{"formula": "reaction Ru(acac)2(CO)2* → Ru(acac)(CO)2* + acac* on Ru(0001) precovered with 7.5 H per nm²", "case": "1.59 nm² cell, acac: acetylacetonate", "xc": "rev-vdW-DF2", "remark": "the saddle is mainly another motion than the bond's breaking", "length of the breaking Ru-O bond in the transition state [angstrom]": 2.19, "ν_imag of the transition state (magnitude, slab frozen) [cm^-1]": 91, "Bader charge on the adsorbate in the transition state (net) [e]": -1.22, "ZPE difference between transition state and initial state [eV]": -0.06}